Q: What does DFT (r2SCAN) give for interstitial Cu in monoclinic HfO2 (P21/c) (net spin 1 μB at charge +2 and 0 μB at charge +1) (remark: the host also self-traps holes; such energies were too low in their lab check)?
A: The E_abs for hole photoemission to the valence band from q = +2 (vertical) is 3.04 eV.

Q: What does r2SCAN+rVV10 give for the reaction Si2H6(g) → SiH3* + SiH3* (dissociative adsorption; SiH3 goes to the Si atom and SiH3 to the Sn atom) at the two atoms of one dimer (bare Si and bare Sn) on otherwise H-passivated Si(001)-2×1 surface (2.36 nm² cell) (remark: not checked against measurements)?
A: The adsorption energy before reaction (negative if bound) is -0.54 eV and the reaction energy ΔE, separated reactants → product, at the most favorable site found is -2.14 eV.

Task: estimate the r2SCAN+rVV10 result for B-doped wurtzite GaN with B on 8.33% of cation sites ((0001) film at +3% biaxial strain, one quasi-random Ga44B4N48 cell) (remark: not checked against measurements).
Answer: open-circuit longitudinal sound velocity along the c axis 8.02 km/s

Q: What does r2SCAN ΔSCF give for an In atom (with a share of the trapped electrons; neighbours O at 2.10, 2.19, 2.29 and 2.38 Å; nearest metal Ga at 3.05 Å; 4.1 Å from the defect) at interstitial H (charge -1; as a hydroxyl; nearest metals Zn at 2.3 Å, Ga at 2.4 Å, In at 2.6 Å, In at 2.6 Å and In at 2.9 Å) in a-InGaZnO (In:Ga:Zn = 10:1:1) (remark: not checked against measurements; a learned potential made the glass; it may ionize in a larger cell; metals trap two of the electrons, and in HSE06 such forms are almost never as stable as charge +1; includes a lasting rearrangement of the glass; without the cell's charged background, about 0.2 eV higher per unit of positive charge)?
A: The indium 3d core-level binding energy minus its mean value in the film without defects is -0.38 eV.

Q: What does ωB97M-V//ωB97X-D3(BJ) give for gaseous Fe(CO)2(OH2) (name: aquadicarbonyliron) (remark: not checked against measurements; spin-contaminated; a ground state's spin is unsure)?
A: The AEA to a weakly bound anionic complex of fragments is 0.66 eV.

Q: What does DD-PBE0 on HSE06 geometries give for an arsenic substitutional on silicon complexed with fluorine in an interstitial position (As_Si–F_i) in α-quartz SiO2 (charge -1, spin 1/2, about C1 symmetry, nucleus: F with 1 As at 1.84 Å, part of the defect, 1.84 Å from the atom with the most spin) (remark: this charge is never the stable one)?
A: The isotropic ¹⁹F hyperfine coupling constant is 324 MHz, the anisotropic ¹⁹F hyperfine constant b (A∥ = a + 2b) is 163 MHz and the ∫(ρ↑ − ρ↓) dV over the atom's Voronoi cell is 0.083 electrons.

Q: What does rev-vdW-DF2 give for splitting of chemisorbed Mo(CH2CHCH2) into a molybdenum adatom and adsorbed CH2CHCH2 on Mo(110) (remark: this method puts whole depositions too far uphill)?
A: The ΔE_rxn (species adsorbed separately) is -0.13 eV.

Task: estimate the harmonic transition-state theory on r2SCAN+rVV10//rev-vdW-DF2 result for the reaction Ta((CH3)3CN)(N(CH3)2)* → Ta((CH3)3CN)* + N(CH3)2* on Al-terminated Al3Ta(110) (remark: the same calculation in rev-vdW-DF2 missed its lab check on barriers; an earlier saddle may be higher).
Answer: log10 of the forward rate constant in s⁻¹ at 200 °C -0.5, log10 of the forward rate constant in s⁻¹ at 300 °C 1.8, log10 of the forward rate constant in s⁻¹ at 400 °C 3.4 and log₁₀(k_−1/s⁻¹), reverse step, per site with θ = 1 for each reacting adsorbate, T = 300 °C 9.2

Q: What does DFT (r2SCAN) give for an O atom (bonded to 2 In, 1 Ga and 1 Zn; 2.97 Å from the defect) at an O vacancy holding two H (charge 0; as one H on metal and a hydroxyl; the missing O was bonded to 3 In; nearest metals In at 2.0 Å, In at 2.1 Å, In at 2.3 Å, Zn at 3.0 Å and Zn at 3.2 Å) in amorphous InGaZnO4 (a-InGaZnO4) (remark: not checked against measurements; a learned potential made the glass; it may ionize in a larger cell; includes a lasting rearrangement of the glass; with the core hole its sign may differ)?
A: The initial-state contribution to the O 1s binding energy shift from the average over O atoms in the defect-free film is 0.17 eV and the initial-state ΔBE(O 1s) vs. the same atom without the defect is 0.48 eV.

Q: What does DFT (r2SCAN) give for an O atom (bonded to 3 In and 1 Zn; 3.56 Å from the defect) at an O vacancy holding one H (charge -1; as H on metal; the missing O was bonded to 1 In, 1 Ga and 1 Zn; nearest metals Zn at 1.8 Å, In at 1.8 Å, In at 2.8 Å, In at 2.9 Å and Ga at 3.1 Å) in amorphous In-Ga-Zn oxide (In:Ga:Zn = 4:2:3) (remark: not checked against measurements; a learned potential made the glass; metals trap two of the electrons, and in HSE06 such forms are almost never as stable as charge +1; without the cell's charged background, about 0.2 eV higher per unit of positive charge; with the core hole its sign may differ)?
A: The initial-state contribution to the O 1s binding energy shift from the average over O atoms in the defect-free film is -0.02 eV and the initial-state ΔBE(O 1s) vs. the same atom without the defect is -0.25 eV.

Task: estimate the hybrid DFT (HSE06) result for monoclinic (P21/c) Hf0.5Zr0.5O2 with Y on 12.5% of the cation sites and W on 6.25% of the cation sites (stress-free, one quasi-random Hf13Zr13Y4W2O64 cell) (remark: not checked against measurements).
Answer: calculated E_gap (counting any defect levels) 3.92 eV

Task: estimate the DFT (r2SCAN) result for indium at a substitutional site complexed with oxygen in an interstitial position (In_Si–O_i) in diamond cubic Si (charge 0, Cs symmetry, local vibrational mode: the 2nd highest of 2, mostly of atoms other than the defect's O).
Answer: Δω_harm (¹⁶O → ¹⁸O at the defect O) -2.1 cm⁻¹

Task: estimate the ωB97M-V//ωB97X-D3(BJ) result for gaseous SeMe(vinyl) (name: methyl(vinyl)selenium).
Answer: Se 4p character of the vertically ionized orbital 72 %, C 2p character of the vertically ionized orbital 25 % and √⟨r²⟩ of the orbital emptied upon vertical ionization 1.8 angstrom

Q: What does r2SCAN+rVV10 give for RuO4(ads) on bare β-phase Mo2N(001) (coverage 0.69 per nm², intact) (remark: this method missed its lab check; partly dissociated, with a bond stretched by over 18%; the surface is metastable, as it has a lower form)?
A: The adsorption energy (negative if bound) is -9.43 eV.

Task: estimate the optB88-vdW//rev-vdW-DF2 result for an adlayer of CH3C on Si-terminated C54-TiSi2(111) (1.36 nm² cell) (remark: not checked against measurements; the surface itself rearranges; lies above a mixture of thinner and denser layers in rev-vdW-DF2).
Answer: mean formation energy per adsorbate at 5.9 per nm², against CH4(g) and H2(g) 1.91 eV

Q: What does DFT (r2SCAN) give for a free-standing 1 nm diameter [100] nanowire of Ir (Fm-3m) (21 atoms per repeat) (remark: this method missed its lab check on elements' work functions)?
A: The Φ is 5.16 eV.